Computed values

According to PBE+D4+U, CuAlF4 (copper aluminum fluoride) (Cmmm) has a calculated energy band gap of 1.66 eV.
According to LDA, TlBiS2 (R-3m) (remark: doubtful: the gap is so narrow that the bands may be crossed or inverted) has a calculated energy band gap of 0.02 eV. In the lab, it shows a band gap of 0.4 eV.
At the r²SCAN level, Pt6GaPb (P4/mmm) (+1% biaxial strain in the (100) plane) shows a calculated energy band gap of 0.00 eV.
According to PBE, TiSnS4 (P2/m) has a calculated energy band gap of 0.00 eV.
According to r2SCAN0, Sc2SeTe2 (R3m) has a calculated energy band gap of 2.03 eV.
At the r²SCAN level, MnZn3 intermetallic (Pm-3m) (on the lattice of MnNi3) shows a calculated energy band gap of 0.00 eV.
At the B3LYP level, InAlS3 (indium aluminum sulfide) (Cm) (-1% uniaxial strain along [010]) shows a calculated energy band gap of 2.26 eV.
At the HSE06 level, YTaO4 (yttrium tantalum oxide) (Cmmm) shows a calculated energy band gap of 4.25 eV. When YTaO4 (phase not stated) is measured, the optical gap is 5.1 eV (undoped, absorption and luminescence spectra).